DFT results

When an O atom (neighbours Ga at 1.88 Å (which has 5 O), Ga at 1.92 Å (5 O), In at 2.29 Å (6 O); 2.6 Å from the defect) at interstitial H (charge -1; as H on metal; nearest metals Ga at 1.6 Å, Zn at 2.5 Å, Zn at 2.8 Å, Ga at 3.1 Å and Ga at 3.2 Å) in InGaZnO4 quenched into the amorphous state at 270 K ps⁻¹ is calculated with LAK ΔSCF on r2SCAN geometries (remark: not checked against measurements; a learned potential made the glass; usually not the lowest form at this charge; without the cell's charged background, about 0.2 eV higher per unit of positive charge), the core-level O 1s binding-energy shift (relative to its element's mean in the defect-free film) is 0.03 eV.